Simulation summary

EAM (force field) gives TiTa4 (R-3m) (-2.4% biaxial strain in the (0001) plane) a volume of 17 Å³/atom.